Q³ α-cristobalite SiO2(101) surface (4.9 SiOH nm⁻²), band of the bend of OH bonded to Si (the lower in wavenumber of 2 such; one mode per cell) at the reacting site after the step O-Ru(EtCp)* + N2H4 → O-Ru(NHNH2)* + EtCpH (earlier: Ru(EtCp)(dmpd) binds at O-H and loses dmpd as Hdmpd; dmpd = 2,4-dimethylpentadienyl), in-plane cell area of 1.6 nm² by rev-vdW-DF2 (remark: not checked against measurements; the product may have lower forms) => IR band intensity per simulation cell (electric field along the surface normal) 12 km/mol